compound  space group  case  theory  remark  result
vitreous La2Si2O7  -  reaction Si-O + NH3 → Si-NH2 + H-O of one molecule with one Si-O bond, one reaction site chosen for a low transition state: 1.63 Å bond, attacked Si 4-fold coordinated by O, leaving O linked to 1 Si and 2 La, making angles of 100° and 130° with the bond  r2SCAN on r2SCAN+rVV10 geometries  the same calculation in r2SCAN+rVV10 missed its lab check on reaction energies; a learned potential made the glass; other bonds change too; the search is unsure in glasses with a metal; includes a lasting rearrangement of the glass  net reaction energy E_rxn (reference: molecule in vacuum and empty glass matrix, negative values favorable) 0.04 eV
hydroxylated monoclinic HfO2(-111) surface bearing 2.3 terminal OH and 2.3 bridging OH per nm²  -  reaction O-TiCl3* + H2O → O-TiCl2(OH)* + HCl (co-reactant's ligand exchange; following O-H* + TiCl4 → O-TiCl3* + HCl; the grafted Ti is bonded to two O of the surface), 1.31 nm² surface cell  r2SCAN+rVV10  not checked against measurements  binding energy of the reactant to the surface (negative if bound) -1.52 eV; overall reaction energy ΔE (isolated reactants → isolated products) 0.28 eV; ΔE_rxn (separated reactants → separated products, best site found) -0.30 eV
rutile GeO2 (P42/mnm) doped with Ta on 4.17% of the Ge sites (1.5×10²¹ cm⁻³)  -  periodic array of neutral dopants, at the undoped r2SCAN lattice, site symmetry mmm  r2SCAN  not checked against measurements  average bond length around Ta 1.990 Å; shortest distance from Ta to an atom in its first coordination shell 1.984 Å; maximum nearest-neighbour distance of Ta 1.993 Å; Ta displacement from the substitutional site 0.00 Å; magnetic moment per dopant atom 0.86 Bohr magnetons; avg. NN bond length of the replaced host atom (undoped) 1.888 Å
Cu2O (copper oxide)  Pn-3m  Pd_{i} defect, best-case growth conditions for incorporation, μ_Pd = -0.4 eV with the elemental standard state as zero  r2SCAN with HSE06 band edges  a lower state may be missing; not checked against measurements  formation energy E_f of the defect with charge 0 for a Fermi level at the top of the valence band 2.61 eV; formation energy E_f of the defect with charge -1 for a Fermi level at the top of the valence band 3.91 eV
*HCOOH → *HCOO + *H on CO*-precovered Mo(110), 7.1 CO* nm⁻²  -  1.12 nm² surface supercell  r2SCAN+rVV10//rev-vdW-DF2  the same calculation in rev-vdW-DF2 missed its lab check on clean surfaces' barriers; the layer rearranges into a higher form than its reference, and a lower one may exist  transition-state energy relative to the adsorbed reactant 0.77 eV; activation barrier for the back reaction starting from separately adsorbed products 1.66 eV; ΔΔE_TS (covered − clean, each vs. gas phase) 0.36 eV
baddeleyite (ZrO2)  -  Ti_{Zr}–F_{O} center, charge -1, spin 1, on the O site with 3 Zr at a mean 2.09 Å, about C1 symmetry, nucleus: Zr with 7 O at 2.09 to 2.27 Å, 3.28 Å from the atom with the most spin  r2SCAN on HSE06 geometries  hardly checked against measurements for such a metal; the isotropic part is numerically unsure by about 3 MHz; the isotropic part lacks core polarization; in a test radical the isotropic part was over 25% off the all-electron value  a_iso(⁹¹Zr) 2.44 MHz
ordinary Si-O bond near the interface of Si4O5N2 with Si(001)  -  1.3 Å into the Si from interface 2, total charge 0, reaction: Si-O + H2 → Si-H + H-O  r2SCAN + harmonic transition-state theory  one path at one site in one model; only H's modes are counted; no tunnelling; not checked against measurements  KIE (k_H/k_D) of the forward reaction at 125 °C 2.3; KIE (k_H/k_D) of the forward reaction at 400 °C 2.1; KIE (k_H/k_D) of the reverse reaction at 125 °C 4.1; KIE (k_H/k_D) of the reverse reaction at 400 °C 2.5
alpha-Al2O3  R-3c  interstitial Co, charge +2, spin 3/2, about Ci symmetry, nucleus: Co with 6 O at 1.98 to 1.99 Å and 2 Al at 2.25 Å, part of the defect and with the most spin  DD-PBE0 on HSE06 geometries  not checked against measurements; the sign means little, as η is near 1  ⁵⁹Co nuclear quadrupole coupling constant 142 MHz
Ru(0001) (clean surface)  -  O atom (bonded to C and Ru, and to Ru of the surface; O-C 1.39 Å, O-Ru 2.08 Å, O-surface Ru 2.04 Å) of intact adsorbed Ru(acac)3, adsorption density 0.63 nm⁻²  r2SCAN on r2SCAN+rVV10 geometries  partly dissociated, with a bond stretched by over 18%  Bader atomic charge q(O) in the electronic ground state -1.02 e; atoms-in-molecules (AIM) charge on O with the core vacancy present and its charge counted -0.69 e; core-hole-induced increase in the adsorbate's Bader electron count (overestimates CT) 0.83
F-terminated α-cristobalite SiO2(101) (4.9 F nm⁻²)  -  etch step (*O)3SiF + HF(g) + NH3(g) → (*O)2SiF2 + *OH + NH3(g) (HF breaking the Si-O back bond, with NH3 as the proton's relay), 1.63 nm² supercell  HSE06-D3(BJ)//r2SCAN+rVV10  r2SCAN+rVV10 missed its lab check on barriers; a higher saddle may lie on the way; the saddle covers only a later part of the step  E_a (from the adsorbed state) 0.82 eV; transition state energy E_TS referenced to the free reactants -0.19 eV; ΔE_overall (maximum of later-state minus earlier-state energy, incl. desorption) 0.82 eV
amorphous In-Ga-Zn-O (In:Ga:Zn = 1:2:1)  -  O atom (neighbours Ga at 1.84 Å (which has 3 O), Zn at 1.88 Å (4 O), In at 2.04 Å (6 O); 3.01 Å from the defect) at an O vacancy holding one H (charge 0; as H on metal; the missing O was bonded to 2 Ga and 1 Zn; nearest metals Zn at 1.7 Å, Ga at 1.9 Å, Ga at 1.9 Å, Ga at 3.1 Å and Zn at 3.3 Å)  LAK on r2SCAN geometries  not checked against measurements; a learned potential made the glass; it may ionize in a larger cell; this form is never the stable one in HSE06  isotropic hyperfine interaction constant of the ¹⁷O nucleus -84.0 MHz; principal value of A(¹⁷O) with the smallest magnitude -76.0 MHz; ¹⁷O hyperfine tensor eigenvalue of second-largest magnitude -76.0 MHz; principal ¹⁷O HFCC (largest in magnitude) -101 MHz
reaction Hf(cyclo[CCHCHCHCH])(NH)Cl* → Hf(cyclo[CCHCHCHCH])(NH)* + Cl* on Hf/N-terminated HfN(100)  -  -  optB88-vdW//rev-vdW-DF2  the same calculation in rev-vdW-DF2 missed its lab check  transition-state energy relative to the adsorbed reactant 0.93 eV